a single Co adatom on Al(111) under 1.5% of biaxial tension
functional: transition-state theory on r²SCAN+rVV10
remark: not checked against measurements; the adatom is metastable, as it's lower once it enters or rearranges the surface; functionals disagree on its spin; the prefactor is assumed, and may be tenfold off
single-path hopping rate in the most favourable direction at 25 °C: 1.7e+10 s⁻¹
single-path hopping rate in the most favourable direction at 100 °C: 6.9e+10 s⁻¹
single-path hopping rate in the most favourable direction at 250 °C: 3.7e+11 s⁻¹

a single Ti adatom on bare TaC(100)
functional: transition-state theory on rev-vdW-DF2 with r²SCAN+rVV10's prefactor
remark: the same calculation in r2SCAN+rVV10 missed its lab check on barriers; functionals disagree on its spin; only a scale, as the barrier is under 3 kT
single-path hopping rate in the most favourable direction at 400 °C: 1.3e+11 s⁻¹